HSE06 gives Cr at an interstitial site complexed with substitutional Zn in Si (charge -1, spin 5/2, about C3v symmetry, nucleus: Si with 4 Si at 2.32 to 2.36 Å, 4.83 Å from the atom with the most spin, mean of 3 alike) (remark: the isotropic part lacks core polarization) a ²⁹Si HFC Axx (principal value of smallest magnitude) of -7.68 MHz, a middle principal silicon-29 HFC value by magnitude of -7.69 MHz and a largest-magnitude principal value of the ²⁹Si hyperfine tensor of -8.87 MHz.